Computed values

r2SCAN ΔSCF on r2SCAN+rVV10 geometries gives a surface Si atom (bonded to 3 Si, and to Al of the adsorbate; 0.4 Å below the adsorbate-free surface's top heavy atom) beside intact adsorbed AlMeCl2 on clean Si(100)-p(2×2) surface with asymmetric dimers (adsorption density 0.85 nm⁻²) (remark: its lab check passed, but had no case like this; at best metastable, as a reacted form is lower) a binding energy Eb of the silicon 2p3/2 level with respect to the vacuum level of the surface without adsorbates (calibrated to one measured line) of 104.11 eV, a ΔBE(Si 2p3/2) vs. the substrate peak of -0.13 eV, a Si 2p3/2 XPS shift due to initial-state effects, measured from the substrate's own peak of -0.21 eV and a final-state term of ΔEB(Si 2p3/2) relative to the substrate peak of 0.08 eV.
r2SCAN ΔSCF on r2SCAN+rVV10 geometries predicts that a surface Si atom (bonded to 4 O, and to O of the adsorbate; 1.5 Å below the adsorbate-free surface's top heavy atom) beside intact adsorbed BuOH on dehydrated amorphous SiO2 surface exposing strained silicon atoms and bearing 1.4 free OH groups per square nanometer (adsorption density 0.69 nm⁻²) (remark: its lab check passed, but had no case like this; one small patch, and a learned potential made the glass; the surface is metastable, as it has a lower form) has a binding energy Eb of the silicon 2p3/2 level with respect to the vacuum level of the surface without adsorbates (calibrated to one measured line) of 109.51 eV, a ΔBE(Si 2p3/2) vs. the substrate peak of 0.70 eV, a Si 2p3/2 XPS shift due to initial-state effects, measured from the substrate's own peak of 0.89 eV and a final-state term of ΔEB(Si 2p3/2) relative to the substrate peak of -0.19 eV.